Q: What does r²SCAN ΔSCF on HSE06+D3(BJ) geometries give for an O atom (bonded to 3 Hf at 2.15 to 2.31 Å; 0.0 Å from the defect's centre; 2.0 Å into the amorphous HfO2 from the interface) at an O dangling bond (backed by three Hf) (charge -1; 2.0 Å into the amorphous HfO2 from the interface) in a stack of non-crystalline HfO₂ on top of a single MoS₂ monolayer (remark: atoms' shifts narrowly missed their lab check; one small model of the interface)?
A: The change in the same atom's O 1s binding energy on introducing the defect is -2.49 eV.

Q: What does HISS give for C on Si's site near the interface of SiO2 on the polar faces of 4H-SiC (model 3) (1.6 Å into the 4H-SiC from interface 2, the C face, (000-1), of 4H-SiC against SiO2, at a site bonded to 4 C) (remark: one site in one model; includes a wider rearrangement of the stack; the same calculation in HSE06 missed its lab check)?
A: The effective Hubbard correlation energy U of the defect at charge -1 is -0.83 eV.

Q: What does r²SCAN-D4//ωB97X-D3(BJ) give for the gas-phase reaction Mo(MeCp)(CO)(NO) + Si(NH2)(OSiH3)3 → MoH(NHSi(OSiH3)3)(MeCp)(CO)(NO) (second reactant: a molecular model of an amino group on oxide; surface modeled: silicon oxynitride) (remark: not checked against measurements; the path may end in a higher isomer of the product)?
A: The ΔH_rxn at 298 K is -98.6 kJ/mol.

Task: estimate the r²SCAN+rVV10//rev-vdW-DF2 result for the surface step HCOOH* + F* → HCOO* + HF* on an Mo(321) slab carrying 10.8 preadsorbed F atoms per nm² (1.11 nm² of surface per periodic cell) (remark: the same calculation in rev-vdW-DF2 missed its lab check on clean surfaces' barriers).
Answer: ETS − EIS, with the reactants adsorbed separately as the initial state 0.72 eV and reverse reaction barrier with respect to separately adsorbed products 0.50 eV

Q: What does DD-r²SCAN give for an Al substitutional paired with a Pt substitutional in diamond cubic Si in Fd3̄m (μ_tot(q = 0) = 1 μB, μ_tot(q = -1) = 0 μB) (remark: the spin is unsure; from an extrapolated curve; such barriers missed their lab check, and real ones can be far lower)?
A: The classical electron-capture energy barrier from the crossing of the configuration-coordinate curves, initial charge 0 is 0.17 eV.

Q: What does r2SCAN give for one water molecule incorporated either molecularly or dissociatively (two OH) in amorphous GaZnO of composition Ga:Zn = 5:1 (at a site beside a void where it rests at charge 0 as a whole molecule, with O bonded to Ga at 1.96 Å) (remark: a learned potential made the glass; not checked against measurements, and a related check on crystals missed; one site in one model)?
A: The energy of the dissociated state (two OH groups) relative to the molecular state is 0.07 eV.

Q: What does LAK on r²SCAN geometries give for an O atom (bonded to 2 In and 1 Ga; to 1 In and 2 Ga without the defect; 2.47 Å from the defect) at interstitial H (charge -1; as H on metal; nearest metals In at 1.8 Å, In at 2.3 Å, Ga at 2.4 Å, Ga at 2.7 Å and Ga at 3.1 Å) in amorphous 1:3:2 indium-gallium-zinc oxide (remark: such values missed their lab check; a learned potential made the glass; usually not the lowest form at this charge; includes a lasting rearrangement of the glass)?
A: The electric quadrupole coupling constant C_Q of the O-17 nucleus is 4.33 MHz.

Task: estimate the PBEsol on HSE06 geometries result for Pt on Ti's site in rutile TiO2 in P42/mnm (charge -1, spin 1/2, about D2h symmetry, nucleus: Ti with 6 O at 1.88 to 1.99 Å, 3.58 Å from the atom with the most spin, mean of 4 alike) (remark: not checked against measurements).
Answer: ⁴⁷Ti QCC -23.1 MHz